Calculated properties

Q: What does PBEsol give for InGa2BAs4 (space group R3m, No. 160)?
A: The volume is 22 Å³/atom.

Q: What does PBE+U give for the sodium thallium iron oxide Na5TlFeO4 (space group Cc, No. 9)?
A: The net moment is 0.0 μB/atom.

Task: estimate the r²SCAN result for Mn2CoN (space group P-6m2) (on the lattice of Mn2IrN).
Answer: density of states within about 0.2 eV of the Fermi level 0.584 states/eV per atom, mean Fermi velocity 2.043 10⁵ m/s, spin polarisation near the Fermi level -51.95 % and largest spin moment on one atom 2.822 μB

Task: estimate the HSEsol result for SrCo2Ga2 intermetallic (space group Fddd, No. 70).
Answer: calculated smallest direct gap 0.302 eV